When single Zn atom on defective monolayer h-BN (free-standing, single N vacancy) is calculated with HSE06+rVV10 on r²SCAN+rVV10 geometries (remark: not checked against measurements), the barrier to pass through the sheet from where it lands (from above) is 3.73 eV and the barrier to pass through the sheet from where it lands (from below) is 3.73 eV.
We ran HSE06+rVV10 on r²SCAN+rVV10 geometries on lone yttrium atom on a free-standing one-layer 1H-MoS2 membrane with a small pore of two neighbouring missing S columns (remark: not checked against measurements; leaving the opening costs more) and found that its barrier to pass through the sheet from where it lands is 2.75 eV.
We ran r²SCAN+rVV10 on one Pd atom on defect-free freestanding single-layer 1H-MoS2 (remark: not checked against measurements; the top is a crossing of two electronic states; assumes that the spin changes freely) and found that its barrier to pass through the sheet from where it lands is 5.62 eV.
When one Co atom on defect-free freestanding single-layer 1H-WS2 is calculated with r²SCAN+rVV10 (remark: not checked against measurements), the barrier to pass through the sheet from where it lands is 3.13 eV.
When Ir adatom on a free-standing 1T-PtSe2 monolayer with a nearest-neighbour Se divacancy across the layer, one vacancy in the top and one in the bottom face is calculated with rev-vdW-DF2 on r²SCAN+rVV10 geometries (remark: not checked against measurements; leaving the opening costs more), the barrier to pass through the sheet from where it lands is 1.03 eV.
We ran r²SCAN+rVV10 on rev-vdW-DF2 geometries on Ti adatom on a free-standing 1H-NbS2 monolayer with a V_S2 column vacancy (top and bottom S of the same column missing) (remark: not checked against measurements; a trap on the path costs more to leave; noisy, as this method makes the sheet falsely magnetic) and found that its barrier to pass through the sheet from where it lands is 1.85 eV.
We ran rev-vdW-DF2 on r²SCAN+rVV10 geometries on one Al atom on defect-free freestanding single-layer 1T-PtSe2 (remark: not checked against measurements; may not be converged; a trap on the path costs more to leave) and found that its barrier to pass through the sheet from where it lands is 0.21 eV.
When one Mo atom on a free-standing octahedral (1T) SnS2 monolayer missing one S atom from its upper face is calculated with rev-vdW-DF2 on r²SCAN+rVV10 geometries (remark: not checked against measurements; from below, a trap on the path costs more to leave; the highest hop lies on one face, not in the crossing), the barrier to pass through the sheet from where it lands (from above) is 1.31 eV and the barrier to pass through the sheet from where it lands (from below) is 1.80 eV.
When lone indium atom on a free-standing one-layer 1H-MoS2 membrane with a top-side S vacancy dimer is calculated with r²SCAN+rVV10 (remark: not checked against measurements), the barrier to pass through the sheet from where it lands (from above) is 4.82 eV and the barrier to pass through the sheet from where it lands (from below) is 4.48 eV.
When one Cr atom on suspended graphene containing a single C vacancy is calculated with RPBE on r²SCAN+rVV10 geometries (remark: not checked against measurements; leaving the opening costs more), the barrier to pass through the sheet from where it lands is 3.23 eV.
We ran RPBE on r²SCAN+rVV10 geometries on one Re atom on defect-free freestanding single-layer 1H-WSe2 (remark: not checked against measurements; a trap on the path costs more to leave) and found that its barrier to pass through the sheet from where it lands is 0.05 eV.
When one Co atom on a free-standing octahedral (1T) HfSe2 monolayer missing one Se atom from its upper face is calculated with HSE06+rVV10 on r²SCAN+rVV10 geometries (remark: not checked against measurements), the barrier to pass through the sheet from where it lands (from above) is 1.00 eV and the barrier to pass through the sheet from where it lands (from below) is 0.86 eV.